DFT results

formula & space group & theory & net magnetization [μB per atom] \\
\hline
CuPt$_5$Fe$_4$ & #123 & r2SCAN meta-GGA & 1.45 \\
NaZnVF6 & P-31c & r2SCAN+U & 0.22 \\